gaseous AlMe3(AsH3), name: (arsine)trimethylaluminium | binary-encounter-Bethe (BEB) theory on Hartree-Fock orbitals with an ωB97M-V threshold (remark: not checked against measurements) | total ionization cross section at an incident electron energy of 10 eV 0.268 Å² | total ionization cross section at an incident electron energy of 12 eV 1.13 Å² | total ionization cross section at an incident electron energy of 15 eV 2.96 Å² | total ionization cross section at an incident electron energy of 20 eV 7.52 Å² | total ionization cross section at an incident electron energy of 30 eV 13.3 Å² | total ionization cross section at an incident electron energy of 50 eV 17.3 Å²
2H-WS2 (P63/mmc), Cl on S's site next to N on S's site, 2H polytype, at the measured lattice, charge 0, C3v symmetry, local vibrational mode: the 3rd highest of 3, mostly of atoms other than the defect's N, in a phonon gap | RPBE (remark: its lab check passed, but had no case like this) | vibrational frequency in the harmonic approximation 195 cm⁻¹